DFT results

crystal & space group & system & theory & remark & result \\
\hline
ScInGaAlAs4 & Pm & at 2 GPa & AM05 & - & hole mass (harmonic mean over directions) 0.161 m_e \\
Mg2Cd2TeSe3 & Pm & - & DFT (PBEsol) & - & hole mass (harmonic mean over directions) 0.304 m_e; energy relative to the C2 order 0.487 meV/atom \\
Pb$_3$HgSnS$_5$ & R3m, #160 & - & AK13 & - & hole mass (harmonic mean over directions) 0.369 m_e \\
ordered Cd$_{0.5}$Hg$_{0.5}$S & P2$_1$/m, #11 & - & r2SCAN+rVV10 & - & hole mass (harmonic mean over directions) 0.320 m_e \\
C2H6O6 & P21/c & at 6 GPa & DFT-LDA & - & hole mass (harmonic mean over directions) 1.578 m_e \\
BaCaHf$_2$O$_6$ & Pmm2, #25 & - & DFT (PBEsol) & doubtful & hole mass (harmonic mean over directions) 1.698 m_e \\
RhC$_6$N$_6$H$_3$ & P$\bar{3}$1m, #162 & - & MGGAC & - & hole mass (harmonic mean over directions) 2.963 m_e \\
C$_{10}$H$_8$As$_3$O$_6$Nb & C2, #5 & - & rVV10 & doubtful & hole mass (harmonic mean over directions) 5.800 m_e \\
Li$_3$AuI$_4$ & Amm2, #38 & - & PBEsol+U & - & hole mass (harmonic mean over directions) 0.666 m_e \\
CdZn$_2$HgS$_4$ & I$\bar{4}$, #82 & - & DFT (PBEsol) & - & hole mass (harmonic mean over directions) 0.300 m_e \\
Lu$_3$Cu$_3$SeS$_5$ & P31m, #157 & - & DFT (r2SCAN) & - & hole mass (harmonic mean over directions) 0.544 m_e \\
Al$_4$B$_3$P$_7$ & Imm2, #44 & - & r2SCAN+rVV10 & - & hole mass (harmonic mean over directions) 0.318 m_e \\
ordered GaTe$_{0.5}$Se$_{0.5}$ & P3m1, #156 & - & rev-vdW-DF2 & doubtful: the gap is so narrow that the bands may be inverted & hole mass (harmonic mean over directions) 0.093 m_e \\
Pb$_3$Ti$_2$SnO$_9$ & Cm, #8 & -3% uniaxial strain along [001] & revTPSS & - & hole mass (harmonic mean over directions) 0.602 m_e \\
CO$_2$ & P4$_2$/mnm, #136 & at 1.5 GPa & SCAN+rVV10 & doubtful & hole mass (harmonic mean over directions) 2.340 m_e \\
zircon-type LuVO$_4$ & I4$_1$/amd, #141 & -1% uniaxial strain along [110] & DFT (r2SCAN) & doubtful & hole mass (harmonic mean over directions) 6.504 m_e \\
Ge7S2Se2Te3 & R-3m & - & DFT (r2SCAN) & doubtful: the gap is so narrow that the bands may be inverted & hole mass (harmonic mean over directions) 0.022 m_e \\
SiH8 & I-4m2 & at 0.5 GPa & rev-vdW-DF2 & - & hole mass (harmonic mean over directions) 2.786 m_e \\
Na$_2$FeC$_5$N$_6$H$_4$O$_3$ & Pnnm, #58 & -1% biaxial strain in the (001) plane & DFT-LDA & doubtful & hole mass (harmonic mean over directions) 5.303 m_e \\
Ta$_4$Os$_2$NiPdSn$_4$ & I$\bar{4}$, #82 & +1.5% biaxial strain in the (001) plane & DFT (r2SCAN) & doubtful & hole mass (harmonic mean over directions) 0.457 m_e \\
ZnAl2O4 spinel & Fd-3m & - & DFT (PBEsol) & doubtful & hole mass (harmonic mean over directions) 0.882 m_e \\
C$_6$H$_{14}$N$_2$Te$_{10}$ & P$\bar{1}$, #2 & - & rVV10 & - & hole mass (harmonic mean over directions) 0.791 m_e \\
C9H3F2NO2S & C2/c & - & r2SCAN+D3(BJ) & doubtful & hole mass (harmonic mean over directions) 4.518 m_e \\
Al2CF2 & R-3m & - & rev-vdW-DF2 & doubtful & hole mass (harmonic mean over directions) 0.566 m_e \\
CaAg2S2 & I41/amd & - & DFT (PBEsol) & doubtful & hole mass (harmonic mean over directions) 0.328 m_e \\
SrIn$_2$O$_4$ & Ama2, #40 & +0.75% biaxial strain in the (001) plane & r2SCAN-L & - & hole mass (harmonic mean over directions) 1.288 m_e \\
CrGaF$_6$ & R$\bar{3}$, #148 & - & DFT (PBEsol) & doubtful & hole mass (harmonic mean over directions) 6.210 m_e \\
EuI$_2$ & Pnma, #62 & - & hybrid DFT (HSE06) & - & hole mass (harmonic mean over directions) 2.138 m_e; largest spin moment on one atom 6.963 μB \\
alpha-PbO2-type SnO$_2$ & - & -4.5% biaxial strain in the (100) plane & DFT (PBEsol) & - & hole mass (harmonic mean over directions) 1.192 m_e; median energy of the optical transitions 8.644 eV; mean in-plane stress, positive in tension -10.68 GPa \\
C$_6$H$_{14}$Se$_5$ & C2, #5 & at 3 GPa & r2SCAN+D3(BJ) & doubtful & hole mass (harmonic mean over directions) 1.337 m_e \\
C$_{16}$H$_8$F$_6$O$_6$S$_2$ & P$\bar{1}$, #2 & - & rVV10 & doubtful & hole mass (harmonic mean over directions) 3.024 m_e \\
Mg4Zn3O7 & R-3m & -2% biaxial strain in the (0001) plane & DFT (PBEsol) & - & hole mass (harmonic mean over directions) 1.161 m_e; energy relative to the unstrained cell 9.206 meV/atom; mean in-plane stress, positive in tension -7.825 GPa \\